Calculated properties

a-SiO₂ (4.1 OH/nm²), RuO4 adsorbed on a full inhibitor layer of butyltrihydroxysilane (bound by Si(nBu)(OH)3 + H* → SiC4H11O2* + H2O; 2.8 per nm²), 1.45 nm² supercell
functional: transition-state theory on r2SCAN+rVV10
remark: not checked against measurements; one patch of a glass that a learned potential made; the slab has a lower form; with estimated vibrations
Arrhenius activation energy of molecular desorption (250 °C): 0.36 eV
log10 of the prefactor of molecular desorption in s⁻¹ (250 °C): 15.4
log10 of the rate constant of molecular desorption in s⁻¹ (150 °C): 11.1
log10 of the rate constant of molecular desorption in s⁻¹ (250 °C): 11.9
log10 of the rate constant of molecular desorption in s⁻¹ (350 °C): 12.5